First-principles data

a shorted capacitor of polar (Pca21) Hf0.5Zr0.5O2 (001) between N-ended TiN(111) electrodes, 8 cation planes thick, ordered alloy, rock-salt TiN strained to fit the film, abrupt single-domain model, polarization counted from cubic fluorite, with 1/2 O added for each outermost cation at its top interface; PBEsol on r2SCAN+rVV10 geometries (remark: not checked against measurements; an electrode reconstructed; such voltages were far off in lab checks, mostly with the wrong sign); built-in bias V_bi (TE minus BE electron barrier, D = 0) -0.34 V
(001)-oriented polar orthorhombic Hf0.5Zr0.5O2 (space group Pca2_1) between short-circuited (110)-oriented tungsten electrodes, 8 cation planes thick, ordered alloy, bcc W strained to the oxide's in-plane lattice, abrupt single-domain model, P relative to fluorite (cubic), top W electrode with its interface plane replaced by Ru; RPBE on r2SCAN+rVV10 geometries (remark: not checked against measurements; an electrode reconstructed; such voltages were far off in lab checks, mostly with the wrong sign); built-in bias V_bi (TE minus BE electron barrier, D = 0) 0.34 V